- amorphous phase of In-Ga-Zn-O with 1:3:6 cation stoichiometry, Zn atom (neighbours O at 1.98, 2.00 and 2.05 Å; H at 1.62 Å; nearest metal Zn at 3.00 Å; 1.62 Å from the defect) at an O vacancy with one H 2.9 Å away (charge -1; as H on metal; the missing O was bonded to 1 Ga and 2 Zn; the metals nearest to the vacant site are Ga at 1.5 Å, Zn at 1.7 Å, Zn at 1.8 Å, Zn at 2.7 Å and Ga at 3.3 Å): LAK ΔSCF on r2SCAN geometries (remark: not checked against measurements; a learned potential made the glass; metals trap two of the electrons, and in HSE06 such forms are almost never as stable as charge +1; without the cell's charged background, about 0.2 eV higher per unit of positive charge) ΔBE(Zn 2p) relative to the Zn mean in the defect-free film -0.09 eV
- tungsten monocarbide (WC) (space group P6̄m2), Pdᵢ center: DFT (r2SCAN) Bader charge on Pd -0.59 e, magnetic moment on the Pd atom 0 μ_B, relaxation volume 21.7 Å³, minimum Pd-C distance 1.93 angstrom, minimum Pd-W distance 2.40 angstrom
- Cl on O's site in amorphous In-Ga-Zn oxide (In:Ga:Zn = 1:4:1): HISS (remark: a learned potential made the glass; not checked against measurements; the sites that gave a value needn't be typical; some of the neutral vacancies are shallow in r2SCAN, and may ionise in a larger cell) standard deviation over sites of the Fermi level, counted upwards from the conduction band minimum, at which the ion takes two electrons and parts into a neutral O vacancy and a distant ion (charge +1) 0.27 eV
- cristobalite-like germanium(IV) selenide (space group I4̄2d), Auᵢ center, Δμi = 0 for all elements, relative to the elemental phases: r2SCAN+rVV10 with HSE06 band edges (remark: a lower state may be missing; not checked against measurements) defect formation enthalpy with the Fermi energy at midgap 0.81 eV, thermodynamically stable charge state at EF = E_VBM + Eg/2 1 e
- Y adatom on Cu(111): r2SCAN+rVV10 distance to the closest Cu atom at the transition state for the easiest surface hop 2.56 angstrom, transition-state height above the clean surface's topmost atom, for the lowest-barrier hop 2.06 angstrom, atoms-in-molecules (AIM) charge at the saddle point of the minimum-barrier hop 1.42 e, Hirshfeld spin moment (absolute value) of the diffusing adatom at the top of the lowest hopping barrier 0.00 μ_B
- gaseous RuH(hfac)(CO)2, name: dicarbonyl(hexafluoroacetylacetonato)hydridoruthenium: ωB97X-D3(BJ) Ru–H distance (center to ligand) 1.534 angstrom, Ru–O distance (center to ligand) 2.069 angstrom, Ru–C distance (center to ligand) 1.868 angstrom, C–Ru–C interatomic angle 91 deg, C–Ru–H angle 85 deg, C-Ru-O bond angle (min.) 91 deg
- epi-Si₀.₅Ge₀.₅ on (001) Si with no strain relaxation, Ge atom (bonded to 2 Si at 2.39 to 2.62 Å and 2 Ge at 2.45 to 2.51 Å; 3.5 Å from the defect's centre; 2.4 Å into the Si0.5Ge0.5 from the interface) at a Ge vacancy (charge -2; 4.9 Å into the Si0.5Ge0.5 from the interface) in a stack: PBEsol ΔSCF on HSE06 geometries (remark: atoms' shifts narrowly missed their lab check; one small model of the interface) Ge 2p XPS chemical shift relative to the average binding energy inside defect-free Si₀.₅Ge₀.₅ -0.71 eV, initial-state Ge 2p CLS vs. the mean line of the defect-free Si₀.₅Ge₀.₅ interior -0.59 eV, final-state contribution to the Ge 2p binding-energy shift relative to the mean line inside defect-free Si₀.₅Ge₀.₅ -0.12 eV
- amorphous Ga-Zn oxide (Ga:Zn = 2:1), Ga atom (bonded to 4 O; to 5 O without the defect; 3.34 Å from the defect) at interstitial H (charge +1; as a hydroxyl; nearest metals Ga at 2.4 Å, Zn at 2.4 Å, Ga at 2.6 Å, Ga at 3.1 Å and Ga at 3.3 Å): LAK on r2SCAN geometries (remark: such values missed their lab check; a learned potential made the glass; the sign means little, as η is near 1) C_Q (e²qQ/h) of ⁷¹Ga -6.5 MHz
- amorphous In₂O₃ (a-In₂O₃), In atom (bonded to 5 O; to 6 O without the defect; 2.11 Å from the defect) at an O vacancy with one H 2.8 Å away (charge -1; as H on metal; the missing O was bonded to 4 In; the metals nearest to the vacant site are In at 1.8 Å, In at 2.1 Å, In at 2.1 Å, In at 2.6 Å and In at 3.7 Å): DFT (r2SCAN) (remark: such values missed their lab check, which had only other elements; a learned potential made the glass; it may ionize in a larger cell; metals trap two of the electrons, and in HSE06 such forms are almost never as stable as charge +1) C_Q (e²qQ/h) of ¹¹⁵In 280 MHz, electric field gradient asymmetry parameter 0.89
- baddeleyite (zirconium(IV) oxide), Y_Zr–Ta_Zr pair, charge +1, spin 1/2, about C1 symmetry, nucleus: Zr with 7 O at 2.03 to 2.34 Å, 2.17 Å from the atom with the most spin: hybrid DFT (HSE06) CQ(⁹¹Zr) 24.5 MHz, asymmetry parameter η 0.85, net unpaired spin inside the atomic Voronoi polyhedron -0.015 electrons, Ns↑ − Ns↓ in the atom's PAW sphere -0.002 electrons, p-orbital spin population in the atom's PAW sphere -0.001 electrons, d-orbital spin population in the atom's PAW sphere -0.011 electrons
- CH₃CH(CH₂)CH₃ adsorbed on the N-precovered Al-terminated θ-CuAl₂(001) surface (8.2 N atoms/nm²), slab area 1.46 × 10⁻¹⁴ cm² per cell: r2SCAN+rVV10//rev-vdW-DF2 (remark: the same calculation in rev-vdW-DF2 missed its lab check on clean surfaces; the surface itself rearranges; the layer rearranges into a higher form than its reference, and a lower one may exist; the layer has a lower arrangement that the search missed; the search may have missed a lower arrangement of the layer; may include a further rebuilding of the surface) formation energy with CH₄(g) and H₂(g) as reference states 2.02 eV, shift in adsorption energy vs. the clean surface (positive if weaker) -0.27 eV
- reaction Mo(N(CH3)2)4* → Mo(CH3NCH2)(N(CH3)2)3* + H* on Si-terminated tetragonal MoSi2(112) precovered with 4.8 H per nm², slab area 1.65 × 10⁻¹⁴ cm² per cell: r2SCAN+rVV10//rev-vdW-DF2 (remark: the same calculation in rev-vdW-DF2 missed its lab check on clean surfaces' barriers; the surface itself rearranges; any barrier to entering the layer is left out) saddle-point energy with respect to the gaseous reactant -2.59 eV
- zinc-blende CdTe (space group F-43m), As on Te's site next to Cl on Te's site, charge 0: DFT (r2SCAN) ⟨q_Bader⟩ over 2 Te atoms at 6.0 Å from the defect centre -0.59 e, ⟨q_Bader⟩ over 3 Te atoms at 6.1 Å from the defect centre -0.60 e, Bader effective charge of an individual Te atom at a distance of 6.9 Å from the defect center -0.59 e, Bader effective charge of an individual Te atom at a distance of 7.1 Å from the defect center -0.60 e
- breaking of the silicon–silicon bond in SiH₂(OH)-SiH₃ (a molecular model of silicon) by the F⁻ anion with the NH₄⁺ cation in water, 3 more waters included explicitly, 1 mol dm⁻³ etchant with its components already associated, proceeds associatively: PBE0-D3(BJ)/SMD//B3LYP-D4 (remark: this method missed its lab check; in ωB97M-V/SMD it lies below a neighboring minimum, so is no barrier from that side) ΔG(TS3, H transfer) vs. separated reactants at 25 °C 43.0 kJ/mol
- the gas-phase insertion TaH3Cp2 + SiHCl → TaH2(SiH2Cl)Cp2: transition-state theory with Eckart tunneling on PW6B95-D3(BJ)//ωB97X-D3(BJ) (remark: the same calculation in ωB97M-V missed its lab check on rates; in ωB97M-V at 300 °C it's limited by collisions, so only an upper bound; overstated, as the saddle lies below the reactants; may be far slower at low pressure) log₁₀ of the second-order rate constant (cm³ molecule⁻¹ s⁻¹) in the infinite-pressure limit at 100 °C -9.5, log₁₀ of the second-order rate constant (cm³ molecule⁻¹ s⁻¹) in the infinite-pressure limit at 200 °C -9.5, log₁₀ of the second-order rate constant (cm³ molecule⁻¹ s⁻¹) in the infinite-pressure limit at 300 °C -9.4, log₁₀ of the second-order rate constant (cm³ molecule⁻¹ s⁻¹) in the infinite-pressure limit at 400 °C -9.4
- α-calcium difluoride, Na_Ca–Na_Ca pair, global-minimum configuration found for each charge state: DD-r2SCAN (remark: the spin is unsure; not checked against measurements) relaxation volume in charge state 0 3.8 Å³
- amorphous indium-zinc oxide (1:5 In:Zn), O atom (neighbours Zn at 1.96 Å (which has 4 O), Zn at 2.01 Å (5 O), Zn at 2.06 Å (5 O), In at 2.11 Å (4 O); 2.49 Å from the defect) at interstitial H (charge -1; as H on metal; nearest metals Zn at 1.7 Å, In at 1.9 Å, Zn at 2.7 Å, Zn at 2.8 Å and Zn at 3.0 Å): LAK ΔSCF on r2SCAN geometries (remark: not checked against measurements; a learned potential made the glass; usually not the lowest form at this charge; includes a lasting rearrangement of the glass; without the cell's charged background, about 0.2 eV higher per unit of positive charge) ΔBE(O 1s) relative to the O mean in the defect-free film -0.47 eV
- O₃* dissociation to O₂* + O* on O/Rh(211) with an initial coverage of 7.5 O atoms/nm², slab area 1.07 × 10⁻¹⁴ cm² per cell: r2SCAN+rVV10//rev-vdW-DF2 (remark: the same calculation in rev-vdW-DF2 missed its lab check on clean surfaces' barriers; a stray imaginary mode, so a lower structure may lie near; an adsorbed state may be short-lived; it may split as it lands; the layer rearranges into a higher form than its reference, and a lower one may exist; no saddle, as the path falls straight to the products; the slab's lower magnetic state isn't used; the top lies below the separated reactants or products) ΔE_max of the proposed path vs. adsorbed reactant -0.05 eV
- amorphous indium-zinc oxide (1:2 In:Zn), O atom (bonded to 2 In and 2 Zn; 3.64 Å from the defect) at an O vacancy (charge +2; the missing O was bonded to 2 In and 2 Zn; nearest metals In at 2.2 Å, Zn at 2.2 Å, In at 2.3 Å, Zn at 2.8 Å and Zn at 3.4 Å): LAK on r2SCAN geometries (remark: such values missed their lab check; a learned potential made the glass) ¹⁷O quadrupolar coupling constant C_Q 2.10 MHz
- O vacancy near the amorphous La₂O₃/amorphous HfO₂ interface, 5.2 Å from interface 2 in a-HfO₂, coordinated by 3 Hf, EF at the a-La₂O₃ VBM, chemical potential referenced to O₂ molecules: hybrid DFT (HSE06) (remark: one site in one model; includes a wider rearrangement of the stack; not converged with the cell's size; a lower structure may be missing; not checked against measurements) formation energy of the defect with charge q = +2 -1.04 eV
- orthorhombic Pmc2₁ MgZnO₂ with Zr at 1.3×10²¹ cm⁻³ on 6.25% of Mg sites, ordered-alloy model without spin-orbit coupling, periodic arrangement of neutral dopant atoms, undoped bulk r2SCAN cell dimensions: HSE06 on r2SCAN geometries (remark: this method missed its lab check) EF − EV 5.194 eV, energy upshift ΔE of the fundamental absorption edge 1.379 eV, m*_opt (electrons) 0.560 m₀, unscreened free-carrier plasma energy 2.55 eV
- β-Ga2O3 (space group C2/m), S on O's site next to a vacancy of Ga, on the Ga site with 4 O neighbours at a mean 1.84 Å and the O site with 3 Ga neighbours at a mean 1.91 Å, net spin 0 μB at charge -1 and 1 μB at charge -2, in a metastable form at charge -1: DD-r2SCAN (remark: the same atoms are lower as another defect; a lower electronic state was found; one charge is never the lowest (negative U); one vibration describes it poorly; other motions may carry the capture; the host also self-traps holes; from an extrapolated curve; such barriers missed their lab check, and real ones can be far lower) activation barrier for capture of a hole at charge -2, Marcus model 0.01 eV
- zinc blende gallium monoarsenide (space group F4̄3m), Au_Ga center, charge 0, spin 1, about C3v symmetry, nucleus: As with 3 Ga at 2.43 to 2.46 Å and 1 Au at 2.53 Å, 2.53 Å from the atom with the most spin, mean of 3 alike: DD-PBE0 on HSE06 geometries (remark: the ground state is unsure; sensitive to the k-mesh) net unpaired spin inside the atomic Voronoi polyhedron 0.231 electrons
- silylated SiO₂ (α-cristobalite, (101) face) with 2.4 –OSi(CH₃)₃ and 2.4 residual OH per nm², N atom (in a molecule with no bond to the surface; bonded to 2 C; accepting an H bond from O) of intact adsorbed imidazole, adsorption density 0.61 nm⁻²: r2SCAN+rVV10 (remark: one of several forms of this termination) minimum bond distance r_min(N–C) 1.32 angstrom, maximum bond distance r_max(N–C) 1.37 angstrom, r(H···A) as hydrogen-bond acceptor from O–H 1.72 angstrom, height z (z = 0 at the top heavy atom of the adsorbate-free surface) -1.1 angstrom